First-principles data

Formula	Symmetry	Theory	Remark	Result
HfNb$_{2}$O$_{4}$	I4$_{1}$/amd, #141	PET-OMat-S (machine-learned potential)	doubtful: this method may have relaxed the cell to another structure than the given one	VRH shear modulus G 46.26 GPa; Young's modulus E in the Hill approximation 128.2 GPa
ordered Hf$_{0.25}$Zr$_{0.75}$O$_{2}$	P2/m, #10	PBEsol	-	formation energy per atom -3.5 eV/atom